YGaN2 (Pmc21)
functional: PBEsol
frequency of the lowest Γ-point optical mode (negative values denote imaginary frequencies): 81.67 1/cm

WSe2, sheet
functional: optB86b-vdW
frequency of the lowest Γ-point optical mode (negative values denote imaginary frequencies): 169.6 1/cm

SrSi2 (P4132), +1.5% biaxial strain in the (001) plane
functional: SevenNet-0 (machine-learned potential)
frequency of the lowest Γ-point optical mode (negative values denote imaginary frequencies): 37.62 1/cm

Sr2TiSnO6 (Fm-3m)
functional: PBEsol
frequency of the lowest Γ-point optical mode (negative values denote imaginary frequencies): -138.1 1/cm
mean high-frequency relative permittivity: 4.930

orthorhombic Ge₃NiSi₃Ti₅ (Imm2, #44)
functional: SevenNet-l3i5 (machine-learned potential)
remark: doubtful: it relaxed to a cell whose proportions differ from the given one's by over 8%
frequency of the lowest Γ-point optical mode (negative values denote imaginary frequencies): -79.25 1/cm

trigonal CdHgTe₂ (P3m1, #156), at 4 GPa
functional: Stillinger-Weber (force field)
frequency of the lowest Γ-point optical mode (negative values denote imaginary frequencies): 45.43 1/cm

hexagonal Cu₅Ta (P6₃22, #182)
functional: PET-MAD-S 1.6 (machine-learned potential)
frequency of the lowest Γ-point optical mode (negative values denote imaginary frequencies): 52.54 1/cm

TaW3S7Se (P3m1)
functional: GFN1-xTB (tight binding)
frequency of the lowest Γ-point optical mode (negative values denote imaginary frequencies): 11.06 1/cm

orthorhombic AuPdSi₂ (Cmcm, #63)
functional: PET-OMat-S (machine-learned potential)
remark: doubtful: it relaxed to a cell whose proportions differ from the given one's by over 8%
frequency of the lowest Γ-point optical mode (negative values denote imaginary frequencies): -70.46 1/cm

trigonal GeSi₂ (P3m1, #156), -3% uniaxial strain parallel to [0001]
functional: PBEsol
frequency of the lowest Γ-point optical mode (negative values denote imaginary frequencies): 65.93 1/cm

α-SnO (P4/nmm), +1.2% biaxial strain in the (001) plane
functional: PBE+D3
frequency of the lowest Γ-point optical mode (negative values denote imaginary frequencies): 103.9 1/cm

lead chloride, two-dimensional crystal
functional: PET-OMat-S (machine-learned potential)
frequency of the lowest Γ-point optical mode (negative values denote imaginary frequencies): 71.76 1/cm